Relaxed structures from a DFT study of these cases:
- HfCl4 adsorbed on a full inhibitor layer of octylphosphonic acid (bound by OctPO3H2 + NH2* → PC8H18O3* + NH3; 4.3 per nm²) on amorphous Si3N4 with 4.3 NH2 and 4.3 NH per nm²
- the reaction [C8H17O3P]H* + HfCl4 → [C8H17O3P]HfCl3* + HCl at a full inhibitor layer of octylphosphonic acid (bound by OctPO3H2 + NH2* → PC8H18O3* + NH3; 4.3 per nm²) on amorphous Si3N4 with 4.3 NH2 and 4.3 NH per nm²
- the reaction N-H* + HfCl4 → N-HfCl3* + HCl at a full inhibitor layer of octylphosphonic acid (bound by OctPO3H2 + NH2* → PC8H18O3* + NH3; 4.3 per nm²) on amorphous Si3N4 with 4.3 NH2 and 4.3 NH per nm²
- HfCl4 adsorbed on a full inhibitor layer of octylphosphonic acid (bound by OctPO3H2 + NH2* → PC8H18O3* + NH3; 4.3 per nm²), less one molecule per cell, on amorphous Si3N4 with 4.3 NH2 and 4.3 NH per nm²
- the reaction [C8H17O3P]H* + HfCl4 → [C8H17O3P]HfCl3* + HCl at a full inhibitor layer of octylphosphonic acid (bound by OctPO3H2 + NH2* → PC8H18O3* + NH3; 4.3 per nm²), less one molecule per cell, on amorphous Si3N4 with 4.3 NH2 and 4.3 NH per nm²
- the reaction N-H* + HfCl4 → N-HfCl3* + HCl at a full inhibitor layer of octylphosphonic acid (bound by OctPO3H2 + NH2* → PC8H18O3* + NH3; 4.3 per nm²), less one molecule per cell, on amorphous Si3N4 with 4.3 NH2 and 4.3 NH per nm²

They can include metastable forms and reference structures, such as a clean host or a free molecule. Learned potentials proposed many of the starting structures, and made any amorphous part.

A slab (C32H92N42O12P4Si31), relaxed in r2SCAN+rVV10 with the first 39 atoms held:
213
Lattice="10.7284 0 0 0.5929 10.8538 0 0 0 32.5" pbc="T T F"
H 2.188 4.547 6
H 5.754 2.33 6.18
H 10.494 4.261 6.169
H 3.997 7.335 6.398
H 6.981 8.052 6.418
H 3.483 2.948 6.589
H 6.258 10.457 6.727
H 5.228 4.859 6.786
Si 1.007 4.577 6.898
H 1.956 8.568 7.009
H 10.335 1.802 7.179
N 3.734 6.919 7.282
Si 5.192 1.868 7.478
N 3.711 2.662 7.536
N 8.811 6.255 7.483
H 2.967 10.382 7.474
N 5.474 0.144 7.553
H 8.732 0.884 7.606
H 11.187 8.916 7.608
N 0.959 6.191 7.706
Si 7.428 7.49 7.714
N 8.138 0.096 7.828
Si 4.791 5.75 7.882
Si 2.231 7.385 7.867
N 10.335 8.554 8.019
N 1.193 3.546 8.275
Si 10.277 6.88 8.401
N 3.258 10.443 8.433
Si 10.619 2.415 8.501
N 6.178 6.616 8.522
Si 6.697 0.455 8.707
N 6.376 2.136 8.839
Si 2.889 3.427 8.774
Si 9.291 9.658 8.783
Si 8.696 4.95 8.914
N 7.897 8.588 8.904
N 9.094 3.269 8.985
N 3.942 4.813 9.137
N 2.371 7.853 9.543
Si 2.261 0.794 9.62
N 0.542 1.148 9.561
Si 3.483 9.257 9.629
N 9.802 5.962 9.79
Si 7.484 3.036 9.854
N 7.273 4.747 9.887
N 3.087 2.257 9.995
N 4.977 8.651 10.033
Si 6.634 8.919 10.032
Si 6.414 6.199 10.214
N 7.098 10.53 10.33
N 9.635 10.547 10.303
Si 3.938 5.068 10.834
N 3.388 10.54 10.823
Si 10.497 0.319 10.89
Si 1.983 7.036 11.08
N 7.004 7.598 11.104
N 2.299 5.324 11.249
N 4.996 6.286 11.21
N 7.745 2.499 11.496
Si 10.03 5.753 11.457
Si 8.412 10.341 11.493
Si 3.666 2.455 11.622
Si 4.724 7.928 11.641
N 0.929 9.717 11.599
N 4.663 3.792 11.666
N 0.398 7.063 11.73
N 10.525 4.132 11.854
N 3.026 7.978 12.122
N 4.748 1.244 12.158
N 10.465 1.388 12.272
Si 9.397 2.802 12.332
Si 10.609 8.572 12.314
N 8.957 8.849 12.305
Si 4.38 10.709 12.267
Si 1.45 4.261 12.357
N 8.729 6.043 12.518
Si 7.909 7.51 12.527
Si 6.436 1.729 12.55
N 2.208 2.711 12.552
H 4.79 4.142 12.627
N 5.237 9.268 12.642
Si 2.184 9.383 12.712
N 7.378 0.357 12.869
Si 1.272 1.415 13.201
H 8.557 5.311 13.207
N 2.901 10.833 13.3
H 5.446 9.117 13.623
N 0.88 8.707 13.845
H 7.986 10.719 13.754
N 8.971 3.31 13.91
O 1.464 5.008 13.855
O 7.054 7.583 13.921
O 6.215 2.566 13.961
O 4.016 5.185 14.045
H 1.086 7.828 14.311
H 8.22 2.848 14.403
H 9.763 3.454 14.525
H 0.661 9.427 14.6
O 0.838 1.794 14.742
P 2.753 5.115 14.818
O 4.002 1.916 15.055
H 9.595 7.072 15.172
H 2.746 7.413 15.226
P 5.505 1.965 15.3
O 8.041 9.362 15.403
H 3.202 3.107 15.472
H 8.414 5.825 15.542
P 7.396 7.933 15.456
O 6.135 0.656 15.642
H 7.452 10.159 15.618
O 2.645 3.907 15.795
C 2.461 6.554 15.843
C 8.76 6.822 15.837
O 0.658 10.47 15.819
H 3.017 1.064 15.904
P 0.81 0.88 16.055
H 5.638 4.203 16.091
H 1.399 6.64 16.105
O 6.197 7.782 16.286
O 2.291 0.661 16.484
C 5.804 3.22 16.546
H 7.951 3.505 16.64
H 4.351 6.244 16.834
H 10.712 2.934 16.916
H 3.786 8.647 16.888
C 3.341 6.571 17.099
H 10.529 8.522 17.08
C 10.746 1.909 17.301
H 4.99 3.074 17.267
C 7.138 3.14 17.28
C 9.218 6.811 17.297
H 9.717 1.549 17.365
H 9.972 6.019 17.4
H 7.364 2.092 17.504
C 3.443 7.974 17.681
H 2.944 5.861 17.83
C 9.809 8.121 17.802
H 8.378 6.517 17.932
H 9.022 8.88 17.878
H 2.405 3.034 17.992
H 2.451 8.333 17.985
H 5.009 10.048 18.247
H 6.855 4.989 18.349
H 5.351 7.567 18.546
C 7.107 3.944 18.574
C 0.717 1.892 18.672
H 9.242 4.173 18.696
H 1.239 0.943 18.813
C 1.709 3.034 18.835
H 1.168 3.99 18.773
C 4.428 8.077 18.84
H 0.958 9.72 18.944
H 0.575 7.215 19.056
H 6.291 3.567 19.202
C 10.491 7.95 19.153
C 4.759 9.525 19.179
C 8.413 3.872 19.349
H 3.944 4.347 19.342
H 5.759 0.839 19.528
H 10.689 1.947 19.461
H 8.608 2.828 19.624
H 3.868 10.028 19.579
H 4.04 7.555 19.725
H 6.811 9.211 19.721
C 11.057 9.249 19.709
H 9.784 7.521 19.876
H 10.236 9.952 19.899
H 3.088 2.046 20.143
C 2.498 2.972 20.133
C 5.919 9.685 20.153
C 3.434 4.167 20.297
H 8.144 5.764 20.333
C 5.632 0.29 20.471
H 2.84 5.07 20.492
C 8.428 4.738 20.601
H 10.548 5.094 20.576
H 1.593 0.069 20.834
H 1.998 8.399 20.755
H 7.751 0.053 20.864
H 4.761 0.734 20.967
H 1.811 2.908 20.985
C 1.143 9.05 20.981
H 5.124 3.138 21.132
H 5.706 9.146 21.086
C 6.865 0.478 21.344
H 7.661 4.386 21.301
C 9.785 4.756 21.29
C 4.491 3.998 21.383
H 5.154 4.872 21.378
H 7.068 1.534 21.538
H 10.066 3.733 21.572
C 1.651 10.348 21.596
H 0.54 8.51 21.722
H 0.204 0.112 21.895
H 9.521 6.663 22.238
H 7.336 10.835 22.309
C 9.829 5.65 22.522
H 1.225 6.065 22.452
H 3.45 9.537 22.485
H 3.285 2.927 22.813
C 3.941 3.804 22.791
C 2.571 10.115 22.786
H 3.315 4.662 23.056
H 2.33 0.202 23.214
C 0.481 5.692 23.161
H 9.09 5.3 23.251
H 0.797 4.693 23.472
H 5.664 2.757 23.585
H 2.063 9.557 23.575
C 5.051 3.631 23.819
H 5.712 4.502 23.83
H 0.506 6.339 24.04
H 4.654 3.5 24.826

A slab (C32Cl3H91HfN42O12P4Si31), relaxed in r2SCAN+rVV10 with the first 39 atoms held:
216
Lattice="10.7284 0 0 0.5929 10.8538 0 0 0 35" pbc="T T F"
H 2.188 4.547 6
H 5.754 2.33 6.18
H 10.494 4.261 6.169
H 3.997 7.335 6.398
H 6.981 8.052 6.418
H 3.483 2.948 6.589
H 6.258 10.457 6.727
H 5.228 4.859 6.786
Si 1.007 4.577 6.898
H 1.956 8.568 7.009
H 10.335 1.802 7.178
N 3.734 6.919 7.282
Si 5.192 1.868 7.478
N 3.711 2.662 7.536
N 8.811 6.255 7.483
H 2.967 10.382 7.474
N 5.474 0.144 7.553
H 8.732 0.884 7.606
H 11.187 8.916 7.608
N 0.959 6.191 7.706
Si 7.428 7.49 7.714
N 8.138 0.096 7.828
Si 4.791 5.75 7.882
Si 2.231 7.385 7.867
N 10.335 8.554 8.019
N 1.193 3.546 8.275
Si 10.277 6.88 8.401
N 3.258 10.443 8.433
Si 10.619 2.415 8.501
N 6.178 6.616 8.522
Si 6.697 0.455 8.707
N 6.376 2.136 8.839
Si 2.889 3.427 8.774
Si 9.291 9.658 8.783
Si 8.696 4.95 8.914
N 7.897 8.588 8.904
N 9.094 3.269 8.985
N 3.942 4.813 9.137
N 2.371 7.853 9.543
Si 2.265 0.794 9.622
N 0.544 1.145 9.555
Si 3.488 9.254 9.625
N 9.802 5.964 9.786
Si 7.486 3.035 9.854
N 7.273 4.746 9.888
N 3.088 2.26 10
N 4.977 8.638 10.021
Si 6.631 8.92 10.03
Si 6.413 6.199 10.212
N 7.095 10.531 10.338
N 9.628 10.539 10.308
Si 3.939 5.069 10.836
N 3.403 10.538 10.82
Si 10.494 0.317 10.88
Si 1.992 7.035 11.081
N 7.009 7.597 11.096
N 4.998 6.287 11.215
N 2.304 5.323 11.263
Si 10.036 5.742 11.447
N 7.749 2.494 11.496
Si 8.406 10.326 11.506
Si 3.666 2.459 11.631
Si 4.727 7.929 11.643
N 0.937 9.712 11.571
N 4.659 3.799 11.682
N 0.405 7.052 11.726
N 10.529 4.118 11.817
N 3.026 7.986 12.126
N 4.757 1.257 12.169
N 10.467 1.381 12.262
Si 9.408 2.799 12.318
Si 10.617 8.562 12.279
N 8.966 8.837 12.314
Si 4.393 10.716 12.265
Si 1.443 4.25 12.356
N 8.735 6.028 12.504
Si 7.916 7.492 12.513
Si 6.444 1.727 12.552
N 2.208 2.706 12.559
H 4.775 4.154 12.642
N 5.242 9.276 12.623
Si 2.191 9.404 12.693
N 7.327 0.316 12.882
Si 1.276 1.411 13.199
H 8.532 5.277 13.166
N 2.912 10.843 13.286
H 5.677 9.178 13.532
H 7.601 0.014 13.81
N 0.864 8.764 13.825
N 9.01 3.335 13.894
O 1.386 4.944 13.867
O 7.013 7.556 13.87
O 6.288 2.574 13.965
O 3.909 5.2 14.094
H 8.311 2.863 14.45
H 1.077 7.949 14.393
H 11.182 9.503 14.435
H 9.813 3.576 14.463
O 0.821 1.741 14.749
P 2.654 5.072 14.869
O 4.034 2.006 15.041
H 9.571 7.759 15.099
H 9.069 6.073 15.228
O 9.688 0.056 15.259
P 5.493 2.193 15.314
H 3.139 3.05 15.501
P 7.237 7.527 15.461
H 1.161 6.72 15.616
H 2.844 7.317 15.59
C 8.959 7.062 15.682
P 0.135 0.775 15.812
O 6.169 0.91 15.847
O 2.559 3.851 15.825
O 7.147 9.046 15.82
C 2.196 6.486 15.891
H 5.44 4.455 16.015
O 6.266 6.642 16.106
O 1.807 10.522 16.159
H 7.795 4.314 16.338
H 2.706 10.824 16.391
C 5.795 3.52 16.455
H 10.347 2.815 16.899
C 7.213 3.676 17.012
H 7.712 2.705 17.07
H 10.948 8.546 17.058
C 10.642 1.82 17.248
C 9.408 7.043 17.15
H 5.108 3.276 17.277
H 10.141 6.241 17.278
Hf 6.717 10.301 17.307
C 2.208 6.326 17.413
H 9.384 9.195 17.445
H 2.025 2.221 17.497
H 4.339 6.684 17.65
C 10.04 8.338 17.639
H 1.513 5.527 17.692
Cl 4.442 10.751 17.735
H 9.803 1.412 17.817
H 8.561 6.782 17.791
H 1.785 7.253 17.81
H 3.837 5.044 18.015
C 1.185 1.871 18.102
C 3.54 6.094 18.11
H 6.798 5.336 18.301
H 1.419 0.853 18.42
C 7.165 4.308 18.4
H 9.295 4.662 18.522
Cl 7.545 0.676 18.743
Cl 6.661 8.503 18.883
H 6.418 3.773 19.001
H 1.504 9.349 19.009
H 0.85 3.764 19.106
C 10.373 8.268 19.123
C 8.485 4.283 19.157
H 10.831 7.294 19.338
C 1.087 2.724 19.357
H 8.747 3.246 19.395
H 10.85 10.345 19.446
H 3.183 3.174 19.605
C 3.391 6.474 19.581
H 3.254 7.562 19.639
C 0.583 9.363 19.609
H 9.44 8.297 19.698
H 0.258 2.362 19.977
H 2.464 6.032 19.977
H 5.489 6.419 20.026
H 2.706 1.6 20.201
C 2.389 2.648 20.152
H 8.167 6.144 20.181
C 8.42 5.107 20.437
H 4.619 4.984 20.53
C 4.553 6.077 20.474
H 10.545 5.407 20.637
H 2.86 10.157 20.996
H 7.588 4.743 21.052
C 0.938 9.202 21.081
H 1.347 8.197 21.242
C 9.699 5.09 21.262
H 0.949 0.384 21.409
C 2.289 3.192 21.571
H 9.925 4.062 21.572
H 2.117 4.274 21.551
C 1.939 10.231 21.588
H 10.751 9.257 21.683
H 4.314 7.749 21.797
C 4.424 6.659 21.875
H 4.41 3.318 21.957
H 1.407 2.756 22.058
H 9.399 7.01 22.171
H 3.5 6.293 22.343
H 6.516 6.764 22.322
H 3.683 1.793 22.416
C 3.517 2.878 22.417
C 9.625 5.986 22.491
H 1.029 6.311 22.713
H 5.762 5.259 22.803
C 5.611 6.344 22.774
H 8.782 5.671 23.116
C 2.258 10.059 23.067
C 10.907 5.976 23.313
H 2.676 9.069 23.262
H 2.979 10.801 23.415
H 0.408 4.97 23.671
H 1.355 10.161 23.674
C 3.394 3.367 23.854
H 3.236 4.452 23.853
H 10.836 6.634 24.181
C 5.443 6.878 24.189
H 5.307 7.962 24.182
H 2.493 2.932 24.303
H 5.516 3.469 24.295
H 4.762 1.941 24.744
C 4.607 3.022 24.706
H 4.567 6.439 24.672
H 6.312 6.655 24.811
H 4.496 3.38 25.73
